Computed values

compound & symmetry & system & method & remark & result \\
\hline
Cl$_{2}$O$_{4}$PbSb$_{2}$Sr & Amm2, #38 & - & HSE06 hybrid DFT & - & minimum optical phonon frequency ω$_{min}$ at the Γ point (imaginary modes negative) 69.98 cm-1 \\
BiIn$_{2}$S$_{6}$Sb & Pmn2$_{1}$, #31 & +1.5% biaxial strain in (100), no Poisson relaxation & MACE-MPA-0 (machine-learned potential) & - & minimum optical phonon frequency ω$_{min}$ at the Γ point (imaginary modes negative) 11.34 cm-1 \\
CuLuPdSn & F-43m, #216 & - & PET-MAD-S 1.6 (machine-learned potential) & - & minimum optical phonon frequency ω$_{min}$ at the Γ point (imaginary modes negative) 92.71 cm-1 \\
TaNi2Cu & I4/mmm & - & HSE06 hybrid DFT & - & minimum optical phonon frequency ω$_{min}$ at the Γ point (imaginary modes negative) 143.2 cm-1 \\
CdPbSSe & R3m & - & DFT-LDA & - & minimum optical phonon frequency ω$_{min}$ at the Γ point (imaginary modes negative) -26.90 cm-1 \\
CaSe$_{4}$TeZn$_{4}$ & Imm2, #44 & - & r2SCAN meta-GGA & - & minimum optical phonon frequency ω$_{min}$ at the Γ point (imaginary modes negative) 27.48 cm-1; one-third of the trace of the high-frequency dielectric tensor 6.107; n$_{∞}$ (orientational average) 2.471 \\
LiCu2VSe4 & P-42m & - & BLYP & - & minimum optical phonon frequency ω$_{min}$ at the Γ point (imaginary modes negative) 63.14 cm-1 \\
GeSb2S2Te2 & R3m & +3.6% shear strain between [11-20] and [0001] & rVV10 & - & minimum optical phonon frequency ω$_{min}$ at the Γ point (imaginary modes negative) 22.11 cm-1 \\
BeGeK$_{2}$Te$_{4}$ & I-4, #82 & - & PET-OMat-S (machine-learned potential) & - & minimum optical phonon frequency ω$_{min}$ at the Γ point (imaginary modes negative) 36.15 cm-1 \\
BeCd$_{3}$S$_{2}$Se$_{2}$ & R3m, #160 & - & HSE06 hybrid DFT & - & minimum optical phonon frequency ω$_{min}$ at the Γ point (imaginary modes negative) 31.52 cm-1 \\
In$_{2}$N & I4$_{1}$/amd, #141 & lattice parameters set to Sc$_{2}$N values & PET-OMat-S (machine-learned potential) & - & minimum optical phonon frequency ω$_{min}$ at the Γ point (imaginary modes negative) -266.5 cm-1 \\
PtSSe$_{3}$Ti & Pm, #6 & biaxially strained by +0.75% in the (100) plane & r2SCAN+D3(BJ) & - & minimum optical phonon frequency ω$_{min}$ at the Γ point (imaginary modes negative) 90.99 cm-1 \\
BeCdHg$_{2}$S$_{4}$ & Cm, #8 & - & MACE-MPA-0 (machine-learned potential) & - & minimum optical phonon frequency ω$_{min}$ at the Γ point (imaginary modes negative) 23.91 cm-1 \\
InGa3NP2As & Pmm2 & +1.5% biaxial strain in the (001) plane & MACE-MPA-0 (machine-learned potential) & - & minimum optical phonon frequency ω$_{min}$ at the Γ point (imaginary modes negative) 71.30 cm-1 \\
CdS$_{4}$TeZn$_{4}$ & R3m, #160 & - & r2SCAN meta-GGA & - & minimum optical phonon frequency ω$_{min}$ at the Γ point (imaginary modes negative) 33.99 cm-1; κ$_{L}$ perpendicular to c at 300 K 9.476 W/m·K \\
CdZn2STe2 & I-4m2 & +3% uniaxial strain along [001] & MACE-MPA-0 (machine-learned potential) & - & minimum optical phonon frequency ω$_{min}$ at the Γ point (imaginary modes negative) 34.97 cm-1 \\
Pt$_{3}$SSe$_{2}$Te$_{3}$ & P3m1, #156 & - & r2SCAN+D3(BJ) & - & minimum optical phonon frequency ω$_{min}$ at the Γ point (imaginary modes negative) 26.83 cm-1 \\
Ga$_{6}$InP$_{7}$ & R3m, #160 & biaxially strained by -2% in the (0001) plane & r2SCAN meta-GGA & - & minimum optical phonon frequency ω$_{min}$ at the Γ point (imaginary modes negative) 41.48 cm-1 \\
AuKPRb & Ama2, #40 & - & MACE-MPA-0 (machine-learned potential) & doubtful: it relaxed to a cell whose proportions differ from the given one's by over 8% & minimum optical phonon frequency ω$_{min}$ at the Γ point (imaginary modes negative) 19.95 cm-1 \\
1T-hafnium disulfide & - & at p = 8 GPa & HSE06+D3 & - & minimum optical phonon frequency ω$_{min}$ at the Γ point (imaginary modes negative) 180.7 cm-1 \\
CoIr$_{10}$Ni & I4/mmm, #139 & - & r2SCAN meta-GGA & - & minimum optical phonon frequency ω$_{min}$ at the Γ point (imaginary modes negative) 79.11 cm-1 \\
Al$_{2}$As$_{3}$B & P3m1, #156 & [0001] axis strained uniaxially by +0.5% & DFT (PBEsol) & - & minimum optical phonon frequency ω$_{min}$ at the Γ point (imaginary modes negative) 62.47 cm-1; κ$_{l}$,avg (300 K) 29.93 W/m·K; κ$_{L}$ perpendicular to c at 300 K 32.10 W/m·K; κ$_{L}$,c(300 K) 25.59 W/m·K; average κ$_{L}$ at 300 K (isotopically pure) 30.10 W/m·K \\
BeHgS$_{2}$ & P-4m2, #115 & - & DFT (PBEsol) & - & minimum optical phonon frequency ω$_{min}$ at the Γ point (imaginary modes negative) 61.50 cm-1 \\
LiNbTeO6 & R3 & - & DFT (PBEsol) & - & minimum optical phonon frequency ω$_{min}$ at the Γ point (imaginary modes negative) 167.3 cm-1; one-third of the trace of the high-frequency dielectric tensor 5.225; κ$_{l}$,avg (300 K) 10.49 W/m·K; κ$_{L}$ perpendicular to c at 300 K 9.480 W/m·K; κ$_{L}$,c(300 K) 12.50 W/m·K; average κ$_{L}$ at 300 K (isotopically pure) 10.56 W/m·K \\